First-principles data

Formula & Case & Functional & Remark & Result \\
\hline
gas-phase reaction Al(CH3CH(CH2)CH3)2(Me-amd) → Al(CH3CH(CH2)CH3)(Me-amd)(CH3) + CH3CHCH2 & Me-amd: N,N'-dimethylacetamidinate & optB88-vdW//PBE0-D3(BJ) & the same calculation in ωB97M-V missed its lab check on main-group barriers & activation enthalpy at 298 K (one step) 195.6 kJ/mol \\
gas-phase reaction TaCl4(NHEt) → TaHCl4 + HN=CHMe & - & PBE0-D3(BJ) & not checked against measurements; the saddle lies below the separated products & activation enthalpy at 298 K (one step) 158.1 kJ/mol; activation entropy at 298 K and 1 bar (one step) -8 J/(mol K) \\